Computed values

Within GAM, YCd<sub>2</sub>NbO<sub>6</sub> (No. 146) is found to have a mean electron effective mass of 0.48 electron masses.